Simulation summary

When a (210)-oriented surface of Ba₃GaO in Pm3̄m, cubic is calculated with DFT (r2SCAN) (remark: perhaps lowered by a distortion), the surface energy is 0.46 J/m2.
We ran DFT (r2SCAN) on Cu₅In₂Ti in P4/mmm, tetragonal and found that its bulk modulus is 125 GPa.
We ran DFT (r2SCAN) on N₈O₂Ti₉ in C2/m, monoclinic and found that its formation energy is -2.14 eV/atom.
When CsHf₆Sc₁₆Te₃₆ in P2/m, monoclinic is calculated with r2SCAN+rVV10, the formation energy is -1.29 eV/atom.